Calculated properties

When WCu4 (I4/m) is calculated with HISS, the density of electronic states g(E) within roughly 0.2 eV on either side of the Fermi level is 0.371 states/eV per atom.